Simulation summary

Hg6S5Se (P3m1, No. 156), on the lattice of Cd6S5Se
functional: r2SCAN meta-GGA
mean NN distance: 2.553 Å
mean bond length between the Hg site and its 4 nearest neighbours: 2.565 Å